## ordered Ge₀.₂₅Si₀.₇₅ in P4̄m2, fluorine on the germanium site (F_{Ge}), alloy with an ordered atomic arrangement
HSE06 results
remark: this method missed its lab check
highest thermodynamically stable charge state: 1 e

## cubic InAs in F4̄3m, potassium at an interstitial site (Kᵢ)
HSE06 results
remark: a lower state may be missing; this method missed its lab check
highest thermodynamically stable charge state: 1 e
lowest value of q among the stable charge states: 0.00 e

## cubic Y₂O₃, strontium on the yttrium site (Sr_{Y}), Wyckoff 8a site, 6-fold coordinated by O, mean neighbour distance 2.28 Å
HSE06 results
remark: a lower state may be missing; the carriers may be the host's own; a charge may not be stable; a further charge may be stable; not checked against measurements
highest thermodynamically stable charge state: 1 e

## 2H-MoTe₂, arsenic on the molybdenum site (As_{Mo})
HSE06 results
remark: this method missed its lab check
highest thermodynamically stable charge state: 1 e

## ordered Hf₀.₅Zr₀.₅O₂ in P1̄, yttrium on the hafnium site (Y_{Hf}), alloy with an ordered atomic arrangement
HSE06 results
remark: not checked against measurements
highest thermodynamically stable charge state: 1 e
lowest value of q among the stable charge states: -1 e

## zinc-blende Ge₀.₅Si₀.₅, tantalum on the silicon site (Ta_{Si})
HSE06 results
highest thermodynamically stable charge state: 1 e
lowest value of q among the stable charge states: -1 e

## rhombohedral AlF₃, chlorine on the fluorine site (Cl_{F})
DD-RSH-CAM results
remark: the carriers may be the host's own; a charge may not be stable; a further charge may be stable
highest thermodynamically stable charge state: 4 e

## C in Fd-3m, W on C's site
r2SCAN with HSE06 band edges results
highest thermodynamically stable charge state: 2 e
lowest value of q among the stable charge states: -1 e

## α-Al₂O₃, silver on the aluminum site (Ag_{Al})
HSE06 results
highest thermodynamically stable charge state: 2 e
lowest value of q among the stable charge states: -2 e

## hexagonal GaN, ruthenium at an interstitial site (Ruᵢ)
r2SCAN with HSE06 band edges results
remark: a lower state may be missing; a charge may not be stable
highest thermodynamically stable charge state: 3 e
lowest value of q among the stable charge states: -1 e

## beta-Ga2O3 in C2/m, Sn on Ga's site, on the 4i site with 6 O neighbours at a mean 2.00 Å
r2SCAN with HSE06 band edges results
remark: this method missed its lab check
highest thermodynamically stable charge state: 1 e
lowest value of q among the stable charge states: 0.00 e

## zinc-blende ZnSe, tin on the zinc site (Sn_{Zn})
HSE06 results
highest thermodynamically stable charge state: 2 e
lowest value of q among the stable charge states: 0.00 e

## 3C-SiC, zirconium on the carbon site (Zr_{C})
r2SCAN with HSE06 band edges results
remark: a charge may not be stable
highest thermodynamically stable charge state: 4 e

## ZrO₂ (zirconium oxide) in Pca2₁, palladium at an interstitial site (Pdᵢ)
DD-RSH-CAM results
remark: a further charge may be stable; a lower state may be missing; this method missed its lab check
highest thermodynamically stable charge state: 4 e
lowest value of q among the stable charge states: 0.00 e

## β-MoSi₂, chlorine at an interstitial site (Clᵢ)
DD-RSH-CAM results
remark: a lower state may be missing; a further charge may be stable; this method missed its lab check
highest thermodynamically stable charge state: 1 e
lowest value of q among the stable charge states: -1 e

## CuAu-I Ga₀.₅Al₀.₅As, tin on the gallium site (Sn_{Ga}), alloy with an ordered atomic arrangement
r2SCAN with HSE06 band edges results
remark: a further charge may be stable; this method missed its lab check
highest thermodynamically stable charge state: 1 e
lowest value of q among the stable charge states: 0.00 e

## beta-Si₃N₄, iron on the silicon site (Fe_{Si})
DD-RSH-CAM results
remark: a charge may not be stable; the carriers may be the host's own; this method missed its lab check
highest thermodynamically stable charge state: 2 e

## Mo-site Fe in free-standing 2H-MoSe₂ single layer
HSE06 results
q_max (stable charge states): 1 e
smallest stable q (signed): -1 e

## sinoite (Si₂ON₂), gadolinium on the silicon site (Gd_{Si})
HSE06 results
remark: not checked against measurements
highest thermodynamically stable charge state: 3 e
lowest value of q among the stable charge states: -1 e

## antimony atom replacing tin in a free-standing 1T-SnSe₂ monolayer
HSE06 results
q_max (stable charge states): 1 e
smallest stable q (signed): -1 e

## ferroelectric LiNbO₃, hydrogen at an interstitial site (Hᵢ)
r2SCAN with HSE06 band edges results
remark: a lower state may be missing; not checked against measurements
highest thermodynamically stable charge state: 1 e
lowest value of q among the stable charge states: -1 e

## 2H-WSe₂ in P6₃/mmc, silver on the tungsten site (Ag_{W})
r2SCAN+rVV10 with HSE06 band edges results
remark: a further charge may be stable
highest thermodynamically stable charge state: 1 e
lowest value of q among the stable charge states: -2 e

## MgZn7Se8 in F-43m, Ti on Mg's site, an ordered alloy
r2SCAN with HSE06 band edges results
remark: a further charge may be stable; this method missed its lab check
highest thermodynamically stable charge state: 2 e
lowest value of q among the stable charge states: 0.00 e

## ordered Ga₀.₁₂₅Al₀.₈₇₅N in Cm, chromium on the gallium site (Cr_{Ga}), alloy with an ordered atomic arrangement
r2SCAN with HSE06 band edges results
remark: a charge may not be stable; this method missed its lab check
highest thermodynamically stable charge state: 3 e
lowest value of q among the stable charge states: -2 e

## 2H-AlN, carbon at an interstitial site (Cᵢ)
DD-RSH-CAM results
remark: a lower state may be missing; this method missed its lab check
highest thermodynamically stable charge state: 4 e
lowest value of q among the stable charge states: -2 e

## monoclinic HfO₂, copper on the hafnium site (Cu_{Hf})
HSE06 results
remark: the carriers may be the host's own; a charge may not be stable; this method missed its lab check
highest thermodynamically stable charge state: 3 e

## cubic Sc₂O₃, titanium on the scandium site (Ti_{Sc}), Wyckoff 8a site, 6-fold coordinated by O, mean neighbour distance 2.12 Å
DD-RSH-CAM results
remark: this method missed its lab check
highest thermodynamically stable charge state: 1 e
lowest value of q among the stable charge states: -1 e

## YAl₃N₄ (yttrium aluminum nitride) in Cm, nickel at an interstitial site (Niᵢ), alloy with an ordered atomic arrangement
HSE06 results
remark: a lower state may be missing; a further charge may be stable; this method missed its lab check
highest thermodynamically stable charge state: 2 e
lowest value of q among the stable charge states: 0.00 e

## zinc-blende InSb in F4̄3m, silicon at an interstitial site (Siᵢ)
DD-RSH-CAM results
remark: a lower state may be missing; this method missed its lab check
highest thermodynamically stable charge state: 2 e
lowest value of q among the stable charge states: 0.00 e

## ZnInGaO₄ (zinc indium gallium oxide) in R3m, germanium on the gallium site (Ge_{Ga})
HSE06 results
remark: a further charge may be stable; this method missed its lab check
highest thermodynamically stable charge state: 1 e
lowest value of q among the stable charge states: 0.00 e

## Mn on Zr's site in free-standing monolayer 1T-ZrSe2
dielectric-dependent range-separated hybrid r2SCAN results
q_max (stable charge states): 0.00 e
smallest stable q (signed): -2 e

## Al7BN8 in Cm, Ge on B's site, an ordered alloy
DD-RSH-CAM results
remark: this method missed its lab check
highest thermodynamically stable charge state: 1 e
lowest value of q among the stable charge states: -1 e